DFT results

| formula | case | functional | remark | result |
|---|---|---|---|---|
| single Ag interstitial in silicon-rich amorphous SiN:H with 13% H content | charge state q = -1, electron chemical potential at midgap, average over the cells' most stable sites | PBEsol on r²SCAN geometries | not checked against measurements; the glass is a bond-switching model | insertion energy relative to bulk Ag 1.57 eV; E$_{sol}$ (ref. free Ag atom) -1.52 eV |
| bare Co(0001) surface | ordered monolayer of the phosphonic acid C10H6F17O3P (R-PO(OH)2 → RPO3* + H2, R = 1H,1H,2H,2H-perfluorodecyl) | optB88-vdW on rev-vdW-DF2 geometries | not checked against measurements; a small difference, which magnifies errors | incremental reaction energy per added molecule (2.72 → 3.17 nm⁻², negative if exothermic) -3.0 eV; incremental reaction energy per added molecule (3.17 → 3.81 nm⁻², negative if exothermic) -3.2 eV |
| the gas-phase ligand exchange MoCp2Cl2 + SiH3N(CH3)2 → Mo(N(CH3)2)Cp2Cl + SiH3Cl | - | ωB97M-V//ωB97X-D3(BJ) | not checked against measurements; part of the path wasn't followed, so the barrier may be higher | singlet TS enthalpy at 298 K with respect to the isolated reactants (step 2 of 2) 97.1 kJ/mol |
| AlN:Ca (rock salt, 12.5 cation% Ca, 4.17% of N sites vacant for charge compensation) | stress-free, Al$_{42}$Ca$_{6}$N$_{46}$ SQS supercell, one configuration | DFT-LDA | the same calculation in r2SCAN+rVV10 missed its lab check | total energy relative to the wurtzite structure 195.1 meV per formula unit |
| amorphous In-Ga-Zn oxide (In:Ga:Zn = 3:1:1) | In atom (with a share of the trapped electrons; neighbours O at 2.12, 2.13, 2.27 and 2.38 Å; nearest metal Ga at 2.76 Å; 1.62 Å from the defect) at an O vacancy (charge 0; the missing O was bonded to 2 In and 1 Ga; nearest metals In at 1.6 Å, Ga at 1.7 Å, In at 2.2 Å, In at 3.1 Å and Zn at 3.5 Å) | r2SCAN meta-GGA | not checked against measurements; a learned potential made the glass; with the core hole its sign may differ | In 1s BE shift (initial state only) vs. mean In BE of the defect-free film 0.39 eV; defect-induced initial-state shift in the In 1s binding energy of the same atom 0.47 eV |
| the reaction HCOOH* → COOH* + H* on Ir(111) precovered with 1.9 (EtCp) per nm² | 1.61 nm² cell | r²SCAN+rVV10//rev-vdW-DF2 | the same calculation in rev-vdW-DF2 missed its lab check on clean surfaces' barriers; it binds differently on the clean surface; the clean surface's cell may differ in width | ΔΔE_TS (covered − clean, each vs. gas phase) 0.03 eV |
| monoclinic gallium oxide | complex formed by a silicon substitutional on gallium and a lithium substitutional on gallium, charge -1, on the Ga site with 4 O at 1.84 to 1.87 Å and the Ga site with 6 O at 1.94 to 2.07 Å, atom: Si with 4 O at 1.61 to 1.68 Å, part of the defect | HSE06 ΔSCF on r²SCAN geometries | such values missed their lab check; the frozen core may make Si's shifts 10 to 20% too large | Si 2p core-level shift with respect to Si_Ga in the +1 charge state -0.84 eV |
| silicon dangling bond backed by one germanium, one oxygen and one silicon atom near the interface of HfO$_{2}$/SiO$_{2}$ on Si$_{0.5}$Ge$_{0.5}$(001) strained to the silicon lattice | 0.7 Å into the Si0.5Ge0.5 from interface 1, the upper (001) face of Si0.5Ge0.5 against SiO2, total charge 0, reaction: Si• + NH3 → Si-NH2 + H | HSE06 hybrid DFT | one path at one site in one model; the molecule starts bonded to another atom; the released atom ends up bonded, not free; more than one step, with one saddle converged; not checked against measurements | activation barrier in the forward direction 2.89 eV |